{"formula": "ordered W0.5Mo0.5SSe", "sg": "C2/m, No. 12", "xc": "SevenNet-l3i5+D3(BJ) (machine-learned potential)", "lowest optical phonon at the zone centre (negative if imaginary) [cm⁻¹]": 26.88}
{"formula": "AuCu3Al2", "sg": "I41/amd", "xc": "EAM (force field)", "lowest optical phonon at the zone centre (negative if imaginary) [cm⁻¹]": 54.27}
{"formula": "CaIrO4", "sg": "P21/c, No. 14", "xc": "DFT-PBEsol", "lowest optical phonon at the zone centre (negative if imaginary) [cm⁻¹]": -31.01}
{"formula": "Ag3Cu2Al3", "sg": "R3m, No. 160", "xc": "DFT-PBEsol", "lowest optical phonon at the zone centre (negative if imaginary) [cm⁻¹]": 39.29}
{"formula": "Ta2NbC3", "sg": "P-3m1, No. 164", "xc": "PET-OMAD-S (machine-learned potential)", "lowest optical phonon at the zone centre (negative if imaginary) [cm⁻¹]": 87.26}
{"formula": "WSnS4", "sg": "Pmmn, No. 59", "xc": "rVV10", "lowest optical phonon at the zone centre (negative if imaginary) [cm⁻¹]": 22.32}
{"formula": "MgLaZn", "sg": "P-62m, No. 189", "xc": "MACE-MPA-0 (machine-learned potential)", "lowest optical phonon at the zone centre (negative if imaginary) [cm⁻¹]": 61.05}
{"formula": "InBSb2", "sg": "P3m1, No. 156", "xc": "DFT-PBEsol", "lowest optical phonon at the zone centre (negative if imaginary) [cm⁻¹]": 24.86}